DFT results

Within LDA (VWN), Al₄Cu₂NiRh (Amm2, #38) is found to have a density of states within about 0.4 eV of the Fermi level of 0.301 states/eV per atom. Within CHGNet 0.3.0 (machine-learned potential), AgCl₆Cu (R3̄, #148) is found to have a volume of 23 Å³/atom. FeB₂ (iron diboride) (P6/mmm, #191) was studied in PBEsol, where its longitudinal speed of sound in a polycrystal equals 9.086 km/s, its transverse speed of sound in a polycrystal equals 4.854 km/s and its elastic Debye temperature equals 839.5 K. Within LDA, CrSCl (chromium sulfide chloride) (Pmmn, #59) ((001) biaxial strain, ε_∥ = +1%, ε_⊥ = 0) is found to have a net moment of 1.0 μB/atom. Within r²SCAN, As₂B₅N₃ (Cm, #8) ((001) biaxial strain, ε_∥ = +2%, ε_⊥ = 0) is found to have a calculated band gap of 0.4 eV. Within PBEsol, Ga₂Mg₆Ni (P6̄2m, #189) is found to have an energy of formation of -0.1 eV/atom. NbSe₆Te₂Zr₃ (P3m1, #156) was studied in rev-vdW-DF2, where its density of states within about 0.4 eV of the Fermi level equals 0.602 states/eV per atom. Within GFN1-xTB (tight binding), willemite-II Si3N4 (I-43d) (+1.5% biaxial strain in the (001) plane) is found to have an energy relative to the unstrained cell of 4.364 meV/atom and a mean in-plane stress, positive in tension of 4.455 GPa. CrMg₃O₆ (R3, #146) was studied in r²SCAN, where its volume equals 10 Å³/atom. Al₂GaInSb₄ (P222, #16) was studied in r2SCAN+D3(BJ), where its density of states within about 0.2 eV of the Fermi level equals 0.344 states/eV per atom. Within r2SCAN+SOC, CoNi (Pm3̄m, #221) (remark: doubtful: it includes the strain energy of another functional's geometry) is found to have an energy relative to the P4/mmm structure of 146.3 meV/atom. SnC (tin carbide) (P4̄m2, #115) was studied in optB86b-vdW (remark: doubtful: it includes the strain energy of another functional's geometry), where its energy of formation equals 1.1 eV/atom.